{"formula": "Y2PtTe", "sg": "R3m", "case": "(11-20) surface, 8.3 Å film", "xc": "MVS", "density of states within about 0.2 eV of the Fermi level [states/eV per atom]": 0.326}
{"formula": "rhombohedral Ni3Se2 (0001) surface", "case": "4.7 Å thick film", "xc": "DFT (r2SCAN)", "density of states within about 0.2 eV of the Fermi level [states/eV per atom]": 1.345}
{"formula": "Ag4ZnIn2", "sg": "C2/m", "case": "(100) surface, 5.8 Å film", "xc": "hybrid DFT (HSE06)", "remark": "doubtful", "density of states within about 0.2 eV of the Fermi level [states/eV per atom]": 0.346}
{"formula": "ordered W0.5Mo0.5Ge2", "sg": "Cmmm, #65", "xc": "r2SCAN+SOC", "density of states within about 0.2 eV of the Fermi level [states/eV per atom]": 0.185}
{"formula": "HfSnZr (10-10) surface", "sg": "P-62m, #189", "case": "6.7 Å thick film", "xc": "TM", "density of states within about 0.2 eV of the Fermi level [states/eV per atom]": 1.435}
{"formula": "MgZr3Pt2PdAl2", "sg": "Amm2", "case": "(010) surface, 6.2 Å film", "xc": "r2SCAN+SOC", "remark": "doubtful", "density of states within about 0.2 eV of the Fermi level [states/eV per atom]": 0.936}
{"formula": "InMgNi2", "sg": "P6_3/mmc, #194", "xc": "DFT (LDA)", "density of states within about 0.2 eV of the Fermi level [states/eV per atom]": 0.574}
{"formula": "Rh3Sb4Sr2 (001) surface", "sg": "Fmmm, #69", "case": "6.6 Å thick film", "xc": "hybrid DFT (HSE06)", "density of states within about 0.2 eV of the Fermi level [states/eV per atom]": 0.518}